Simulation summary

## rhombohedral Ca₃Zn₅Ru₂O₁₂ in R32, No. 155
SevenNet-l3i5 (machine-learned potential) results
volume: 12.2 Å³/atom